Formula & Case & Functional & Remark & Result \\
\hline
hydroxylated monoclinic HfO2(-111) surface (2.3 terminal OH/nm², 2.3 bridging OH/nm²) & O atom (in C6H18HfN3O3; bonded to H and O; donating an H bond to O) of the adsorbed product of the step O-Hf(NMe2)3* + O3 → O-Hf(NMe2)2(NMeCH2-OOOH)* (earlier: Hf(NMe2)4 binds at O-H and loses NMe2 as HNMe2), coverage 0.76 per nm² & r²SCAN ΔSCF on r²SCAN+rVV10 geometries & its lab check passed, but had no case like this; the product may have lower forms; less sure, as electrons probably drifted into a level that the hole pulls down & O 1s binding energy (referenced to the vacuum level of the adsorbate-free surface, calibrated to one measured line) 538.52 eV; O 1s BE shift from the substrate signal 3.32 eV; final-state component of the O 1s CLS (referenced to the substrate line) 0.94 eV \\
(2×2) phase of fcc-site O on Ir(111) at 1/4 ML coverage & O atom (in C3H5O; bonded to C, and to Ir of the surface) of reacted EtCOOH (split into C3H5O (on Ir and O) and OH (on Ir)), coverage 0.98 per nm² & r²SCAN ΔSCF on r²SCAN+rVV10 geometries & its lab check passed, but had no case like this; other products may be lower & binding energy of the O 1s photoemission line (zero at the Fermi level, calibrated using one measured line) 531.10 eV \\
amorphous SiO2 with 4.1 Si-CH3 per nm² & O atom (in a molecule with no bond to the surface; bonded to H and P; donating an H bond to O; one of 2 alike) of intact adsorbed BuPO3H2, coverage 0.69 per nm² & r²SCAN ΔSCF on r²SCAN+rVV10 geometries & its lab check passed, but had no case like this; one small patch, and a learned potential made the glass & O 1s binding energy (referenced to the vacuum level of the adsorbate-free surface, calibrated to one measured line) 537.83 eV; O 1s BE shift from the substrate signal 0.50 eV; O 1s initial-state shift vs. the substrate line 0.07 eV; final-state component of the O 1s CLS (referenced to the substrate line) 0.43 eV \\
bare amorphous InGaZnO4 & O atom (bonded to C and Si; O-C 1.41 Å, O-Si 1.69 Å) of intact adsorbed Si(OEt)4, coverage 0.86 per nm² & HSE06 ΔSCF on r²SCAN+rVV10 geometries & its lab check passed, but had no case like this; one small patch, and a learned potential made the glass; at best metastable, as a reacted form is lower & O 1s binding energy (referenced to the vacuum level of the adsorbate-free surface, calibrated to one measured line) 537.10 eV; O 1s BE shift from the substrate signal 1.05 eV \\
hydroxylated α-Al2O3(0001) surface with 15.3 bridging OH groups per nm² & O atom (in a molecule with no bond to the surface; bonded to H and C; accepting an H bond from O, donating an H bond to O) of intact adsorbed hexafluoroacetylacetone (enol), coverage 0.73 per nm² & HSE06 ΔSCF on r²SCAN+rVV10 geometries & its lab check passed, but had no case like this; at best metastable, as a reacted form is lower; less sure, as electrons probably drifted into a level that the hole pulls down & O 1s binding energy (referenced to the vacuum level of the adsorbate-free surface, calibrated to one measured line) 539.30 eV; O 1s BE shift from the substrate signal 5.15 eV \\
Mo(110), with half a layer of O in threefold hollows (2×1) & surface O atom (bonded to H and 3 Mo; donating an H bond to O; 0.2 Å above the adsorbate-free surface's top heavy atom) beside reacted MeSO3H (split into CH3O3S (on Mo) and H (on O)), coverage 0.89 per nm² & r²SCAN ΔSCF on r²SCAN+rVV10 geometries & its lab check passed, but had no case like this; other products may be lower & binding energy of the O 1s photoemission line (zero at the Fermi level, calibrated using one measured line) 532.15 eV \\